First-principles data

At the HSE06 level, neutral W on the Mn site in Mn₄WNb (#216) (24-site supercell) shows a mean density of states in a window of roughly ±0.4 eV centred on E_F of 0.584 states/eV per atom, a spin polarisation of the electronic states near the Fermi level of 10.06 %, a cell spin magnetic moment of 31.04 μB and a maximum site-projected spin moment of 2.757 μB. According to r2SCAN, Pb substituting for Hf in HfTa2NbC4 (R3m) (1 in 4) has a unit-cell edge length a of 3.194 Å, a lattice constant c of 31.68 Å, an avg. dopant–NN distance (6 neighbors) of 2.395 Å and a relative change in mean atomic volume of 1.826 %.